ordered BeSn0.5Si0.5As2 (I-4, No. 82) was studied in DFT-r2SCAN, where its highest principal lattice thermal conductivity (LTC) at 300 K from an r2SCAN phonon BTE calculation equals 37.08 W m-1 K-1.